Computed values

trigonal CrVP2 (space group P-3m1, No. 164); r2SCAN; compression modulus 119 GPa
tetragonal Co2SmGe2 (space group I4/mmm, No. 139); r2SCAN; interband imaginary permittivity ε″ at 3 eV 10; interband imaginary permittivity ε″ at 5 eV 9.9
tetragonal HoNaCs2I6 (space group I4/m, No. 87); r2SCAN+rVV10; conduction-band effective mass parallel to the ab plane 2.2 m0; electron m* (∥ c) 1.1 m0
monoclinic MgCaGe2S6 (space group C2/c, No. 15); r2SCAN; m*_DOS (electrons) 0.53 m0; conduction-band effective DOS at room temperature 9.7e+18 cm⁻³; splitting between the lowest and second-lowest conduction bands 0.56 eV; effective mass of a hole (m*h) 1.3 m0; density-of-states mass md* for holes 1.8 m0; effective valence band density of states (300 K) 6.2e+19 cm⁻³
Cs2Zn3SnAs4 (space group C222); HSE06; calculated E_gap 0.44 eV
La2Ag3AuSn4 (space group P-4m2); r2SCAN; mass density 8.60 g/cm^3
orthorhombic LiAsF6·H2O (space group Imma, No. 74); r2SCAN; average QTAIM atomic volume of Li 3.0 Å^3; average QTAIM atomic volume of H 2.2 Å^3; average QTAIM atomic volume of As 5.0 Å^3; average QTAIM atomic volume of O 16.7 Å^3; average QTAIM atomic volume of F 14.3 Å^3
monoclinic Cd(H2PO4)2·2H2O (space group P21/c, No. 14); r2SCAN+rVV10 shifted to the HSE06 gap; threshold energy for direct absorption of 1 per micrometer 7.32 eV; calculated offset of the absorption onset above the band gap 0.91 eV; threshold energy for direct absorption of 10 per micrometer 8.04 eV; α_direct at λ = 589 nm 0.00 per μm; ideal solar cell efficiency for a 0.5 μm thick absorber with direct absorption only 0.0 %
orthorhombic In2Pt3Rh (space group Pmc21, No. 26); r2SCAN; absorptive part ε2 of the interband dielectric function averaged from 800 to 2500 nm 52
CsBe2GaCl6 (space group C2/c); r2SCAN+rVV10; magnitude of the Be quadrupole coupling constant 1.25 MHz; highest nuclear quadrupole resonance frequency of beryllium 0.626 MHz; electric field gradient Vzz at Ga -0.98 ×10²¹ V/m²; Ga-site field-gradient asymmetry parameter 0.74; magnitude of the Ga quadrupole coupling constant 4.04 MHz; highest nuclear quadrupole resonance frequency of gallium 2.20 MHz
Bi2InO6 (space group P321); r2SCAN; mass density 8.44 g/cm^3
C20H18N2O8 (space group P-1); r2SCAN+SOC; hole-band spin splitting 0.00 meV; coefficient α of the SOC-induced valence-band spin splitting 0.00 eV Å; spin splitting ΔCB 0.00 meV; spin-splitting strength α in the conduction band 0.00 eV Å